HSE06-D3(BJ)//r²SCAN+rVV10 predicts that the reaction O-H* + SiMe2(OMe)2 → O-SiMe2(OMe)* + MeOH (first ligand exchange) on OH-terminated α-cristobalite SiO2(101) with 4.9 OH nm⁻² as single silanols (in-plane supercell area of 1.63 nm²) (remark: r2SCAN+rVV10 missed its lab check on barriers; a higher saddle may lie on the way) has an activation barrier (from the adsorbed state) of 1.27 eV, a transition-state energy (relative to the separated reactants) of 0.27 eV and a reverse barrier (from the adsorbed products) of 1.51 eV.
PBEsol ΔSCF on r²SCAN+rVV10 geometries gives a surface F atom (bonded to 2 Hf; 3.1 Å below the adsorbate-free surface's top heavy atom) beside intact adsorbed AlCl3 on fluorinated (-111) facet of m-HfO2 (θ_F = 18.3 nm⁻²) (adsorbate coverage of 0.76 per nm²) (remark: its lab check passed, but had no case like this; the surface is metastable, as it has a lower form; a bond of the surface opens) a core-level F 1s binding energy (from the vacuum level of the adsorbate-free surface, calibrated to one measured line) of 693.07 eV.